Crystal; Space group; System; Theory; Result; lab value
wurtzite boron arsenide; P63mc; -4.5% uniaxial strain along [0001], other dimensions held; CAM-B3LYP; calculated VBM–CBM gap 4.38 eV; unstrained BAs (cubic, F-43m): band gap = 1.81 eV
zinc metasilicate; R32; -; GGA-PBEsol; birefringence n_∥ − n_⊥ relative to the optic axis -0.054; -